Calculated properties

crystal; case; functional; remark; Ir 4f7/2 core-level binding energy relative to EF (calibrated against one experimental peak) [eV]; iridium 4f7/2 core-electron binding energy shift (ΔCEBE) from the same level in the substrate [eV]
(2×2)-O_fcc/Ir(111) at θ_O = 0.25; "surface Ir atom (bonded to H and 9 Ir; 1.2 Å below the adsorbate-free surface's top heavy atom) beside intact adsorbed SiMe3(NMe2), θ = 0.98 nm⁻²"; PBEsol ΔSCF on r2SCAN+rVV10 geometries; "its lab check passed, but had no case like this; at best metastable, as a reacted form is lower"; 60.35; -0.46